First-principles data

With rev-vdW-DF2, we obtain for RuCp2 adsorbed on bare NiSi(010), in the setting Pnma, whose b is the shortest axis (coverage 0.89 per nm², intact) (remark: may include a relaxation of the slab itself; partly dissociated, with a bond stretched by over 18%; the thin slab distorts; the surface is metastable, as it has a lower form) a shortest bond from adsorbate Ru to surface Si of 2.35 Å.